First-principles data

Crystal & Symmetry & Method & Result \\
\hline
PbTi2O6 & C2/m & r2SCAN+rVV10 & density ρ 6.16 g/cc; decomposition energy (negative if stable) 20 meV/atom; crystal binding energy relative to isolated atoms 5.91 eV/atom \\
Pt₄Si & P4/nmm & r2SCAN meta-GGA & density ρ 17.45 g/cc; decomposition energy (negative if stable) 4 meV/atom; crystal binding energy relative to isolated atoms 5.94 eV/atom; electronic density of states at the Fermi level N(EF) 0.45 per eV per atom \\